Calculated properties

OH-terminated α-cristobalite SiO2(101) with 4.9 OH nm⁻² as single silanols, reaction Si-O-H* + SiCl4 → Si-O-SiCl3* + HCl (next cycle's ligand exchange; following O-H* + SiCl4 → O-SiCl3* + HCl and then O-SiCl3* + H2O → O-SiCl2(OH)* + HCl and then O-SiCl2(OH)* + H2O → O-SiCl(OH)2* + HCl and then O-SiCl(OH)2* + H2O → O-Si(OH)3* + HCl; the grafted Si is bonded to one O of the surface), A_cell = 1.63 nm² / r2SCAN+rVV10 / highest occupied level of the slab (after the step, with any gaseous product gone, relative to vacuum): -8.27 eV / lowest unoccupied level of the slab (after the step, with any gaseous product gone, relative to vacuum): -1.78 eV / change in the cell's outward dipole (after the step, with any gaseous product gone, from the surface before the step): -0.27 e Å